We ran SevenNet-0 (machine-learned potential) on the Ag-Sn compound AgSn4 (Ccce) and found that its Debye temperature ΘD from the average sound velocity is 104.2 K.
When Zn3SeTe2 (Cc) is calculated with PBEsol, the Debye temperature ΘD from the average sound velocity is 238.6 K.
When In4P3Sb (Amm2) is calculated with PET-MAD-S 1.6+D3(BJ) (machine-learned potential), the Debye temperature ΘD from the average sound velocity is 248.3 K.
We ran HSE06 on the Ti-Cd-Ga compound TiCdGa2 (P4/mmm) and found that its Debye temperature ΘD from the average sound velocity is 346.6 K.
When AlIn4Sb4As (Imm2) is calculated with SevenNet-l3i5 (machine-learned potential), the Debye temperature ΘD from the average sound velocity is 173.4 K.
When CsAlTe2 (cesium aluminum telluride) (C2) is calculated with PBEsol, the Debye temperature ΘD from the average sound velocity is 89.68 K.
We ran PBEsol on LiBaSb (lithium barium antimonide) (P-6m2) and found that its Debye temperature ΘD from the average sound velocity is 224.7 K.
We ran optB88-vdW on SrLiAs (strontium lithium arsenide) (P-6m2) and found that its Debye temperature ΘD from the average sound velocity is 308.8 K.
We ran PBEsol on Cu3TaS3Se (R3m) and found that its Debye temperature ΘD from the average sound velocity is 268.9 K.
When MgRuAgSi (magnesium ruthenium silver silicide) (F-43m) is calculated with PBEsol, the Debye temperature ΘD from the average sound velocity is 264.4 K.
We ran HSE06 on Nb4AsP3 (C2) and found that its Debye temperature ΘD from the average sound velocity is 532.6 K.
When the W-Ir-Rh compound W2IrRh (P4/mmm) is calculated with HSEsol, the Debye temperature ΘD from the average sound velocity is 453.1 K.
When Ba2CaSe3 (P-3m1) is calculated with r2SCAN, the Debye temperature ΘD from the average sound velocity is 240.3 K.
When Hf2SnPtS8 (hafnium tin platinum sulfide) (C2/m) is calculated with PBEsol, the Debye temperature ΘD from the average sound velocity is 250.6 K.
When BaIn2O4 (barium indium oxide) (I41/amd) is calculated with PBEsol, the Debye temperature ΘD from the average sound velocity is 260.0 K.
When Cs3NaW2O8 (cesium sodium tungsten oxide) (P-3m1) is calculated with PBEsol, the Debye temperature ΘD from the average sound velocity is 180.2 K.
When the Ba-Mg-Cu-Ag compound Ba2Mg2CuAg (Imma) is calculated with PET-MAD-S 1.6 (machine-learned potential), the Debye temperature ΘD from the average sound velocity is 154.0 K.
We ran PBEsol on RbK2ReO4 (rubidium potassium rhenium oxide) (I-4) and found that its Debye temperature ΘD from the average sound velocity is 223.4 K.
When YScInN3 (yttrium scandium indium nitride) (P2/m) is calculated with PBEsol, the Debye temperature ΘD from the average sound velocity is 585.8 K.
When InGa2B2P5 (Cm) is calculated with PBEsol, the Debye temperature ΘD from the average sound velocity is 500.7 K.
We ran HSE06 on the Ni-Au-Zn compound NiAu2Zn (P4/mmm) and found that its Debye temperature ΘD from the average sound velocity is 253.2 K.
We ran AM05 on YGaN2 (yttrium gallium nitride) (P-4m2) and found that its Debye temperature ΘD from the average sound velocity is 338.7 K.
When the Sr-Ba-Cd compound Sr2BaCd (P4mm) is calculated with PBEsol, the Debye temperature ΘD from the average sound velocity is 151.2 K.
When Pt2AgGa (P4/mmm) is calculated with r2SCAN, the Debye temperature ΘD from the average sound velocity is 254.9 K.
We ran r2SCAN on SrCa2Sb2 (P-3m1) and found that its Debye temperature ΘD from the average sound velocity is 222.3 K.
When Lu2InGaN4 (Amm2) is calculated with LDA, the Debye temperature ΘD from the average sound velocity is 311.9 K.
When RbMg4SbBi2 (P4/mmm) is calculated with LDA, the Debye temperature ΘD from the average sound velocity is 173.4 K.
When Mg2SeTe (P4/mmm) is calculated with vdW-DF2, the Debye temperature ΘD from the average sound velocity is 305.0 K.
We ran HSE06 on CsRbLi2Te2 (P4mm) and found that its Debye temperature ΘD from the average sound velocity is 160.8 K.
When MgHgS2 (magnesium mercury sulfide) (Pmn21) is calculated with PBEsol, the Debye temperature ΘD from the average sound velocity is 213.2 K.
We ran PBEsol on La2PTe (P4/mmm) and found that its Debye temperature ΘD from the average sound velocity is 267.7 K.
When Ta2MoNi (P4/mmm) is calculated with PBEsol, the Debye temperature ΘD from the average sound velocity is 309.2 K.